{"compound": "Cu6ZnO8", "space_group": "Fm-3m", "system": "-0.5% uniaxial strain along [111]", "method": "r2SCAN", "unit-cell parameter a [Å]": 9.021, "calculated density [g/cm3]": 5.200, "mean nearest-neighbour (NN) spacing [Å]": 1.902, "d_min(Cu–first shell) [Å]": 1.880, "maximum first-shell Cu–neighbour separation r_max [Å]": 1.887, "average transverse strain [%]": 0.202}
{"compound": "magnesium lead hydride Mg3PbH2", "space_group": "Cmcm", "method": "SevenNet-l3i5 (machine-learned potential)", "remark": "doubtful: it relaxed to a cell whose proportions differ from the given one's by over 8%", "bulk modulus K [GPa]": 32}
{"compound": "lithium rhodium selenide LiRhSe2", "space_group": "P-3m1", "method": "PET-OMAD-S (machine-learned potential)", "mean atomic volume [A^3/atom]": 17.5}
{"compound": "intermetallic W2Co2NiRh", "space_group": "C2", "system": "+1.6% (001) biaxial strain", "method": "HSE06", "mean atomic volume [A^3/atom]": 12.8}
{"compound": "ZnMg4Se2Te3", "space_group": "C2/m", "method": "OFR2", "calculated Eg [eV]": 0.78}
{"compound": "hafnium platinum selenide Hf3PtSe8", "space_group": "P-3m1", "method": "r2SCAN", "remark": "doubtful: it includes the strain energy of another functional's geometry", "formation enthalpy [eV/atom]": -1.28}
{"compound": "VPt3Se5Te3", "space_group": "P3m1", "method": "r2SCAN+rVV10", "magnetic moment [μB per atom]": 0.14}
{"compound": "intermetallic Ba2PtPdSn4", "space_group": "Amm2", "method": "PBEsol", "formation enthalpy [eV/atom]": -0.77}